initially bare MgO(100), then modified (O replaced by 2 Cl: 0.7 per nm²), recoil ejection of MgCl from the surface, kick along the outward normal to the group MgCl as a whole with ligands that it shared with its neighbours, which has 4 Mg-O and 3 Cl-Mg bonds to the surface and whose Mg lies 2.45 Å below the highest atom, 1.41 nm² cell at 0 K, one trajectory after a recoil of 15.18 eV by r²SCAN molecular dynamics => normal kinetic energy of MgCl at 7.74 fs 14.31 eV, normal kinetic energy of MgCl at 15.67 fs 12.47 eV, normal kinetic energy of MgCl at 23.95 fs 10.35 eV, normal kinetic energy of MgCl at 32.64 fs 8.36 eV, normal kinetic energy of MgCl at 43.32 fs 6.37 eV, normal kinetic energy of MgCl at 54.63 fs 4.74 eV